Calculated properties

Calculations on LaScAg2Cd2P4 (P3m1) (1 + 1 superlattice) with DFT-HSE06 yield an electron effective mass of 0.46 m₀. With DFT-r2SCAN, we obtain for KInS$_2$ (C2) an electron effective mass of 0.38 m₀. With DFT-r2SCAN, we obtain for ScSbIn2O6 (R3) (1 + 1 superlattice) an electron effective mass of 2.67 m₀. With DFT-HSE06, we obtain for SnGeS4 (I-4) (1 + 1 superlattice) an electron effective mass of 0.42 m₀. Calculations on MgCdAt$_4$ (I$\bar{4}$) (1 + 1 superlattice) with DFT-PBEsol yield an electron effective mass of 0.18 m₀. Calculations on InVO$_4$ (indium vanadate) (Cmcm) with PBEsol+U yield an electron effective mass of 2.11 m₀. With DFT-HSE06, we obtain for Zn$_2$PN$_3$ (Cmc2$_1$) an electron effective mass of 0.34 m₀. With DFT-r2SCAN, we obtain for Cs$_3$RbSn$_4$Bi$_2$Sb$_2$ (Pm) (2 + 2 superlattice) (remark: doubtful: the gap is so narrow that the bands may be inverted) an electron effective mass of 0.47 m₀. Calculations on Cd$_3$MgSe$_2$S$_2$ (R3m) (4 + 4 superlattice) with DFT-r2SCAN yield an electron effective mass of 0.16 m₀. Calculations on BaSrOTe (P4/nmm) (1 + 1 superlattice) with DFT-r2SCAN yield an electron effective mass of 0.37 m₀. Calculations on LiLa$_2$AuO$_2$TeS (Pmm2) (1 + 1 superlattice) with WC yield an electron effective mass of 0.28 m₀. Calculations on MgZnC (P4/mmm) (2 + 2 superlattice) with DFT-PBEsol yield an electron effective mass of 0.32 m₀.